Simulation summary

(11-20)-oriented RuNiCu2 surface (R3m, No. 160), 6.4 Å film | hybrid DFT (HSE06) (remark: doubtful: the cells may be in different spin or electronic states, so their differences needn't come from the stated change) | net magnetic moment μ: 0.52 μB/atom
RuCu3Al6 (P3m1, No. 156), Pb_Al (site 1 of 6), 1 in 18 | OFR2 (remark: doubtful: it includes the strain energy of another functional's geometry) | substitutional energy: 1.73 eV